Simulation summary

crystal	system	theory	shortest bond from adsorbate N to surface Si [angstrom]
N<sub>2</sub>H<sub>4</sub> adsorbed on the clean Si-Co-Si-terminated CoSi<sub>2</sub>(111) surface	coverage 0.91 × 10¹⁴ cm⁻², molecular state	RPBE	2.01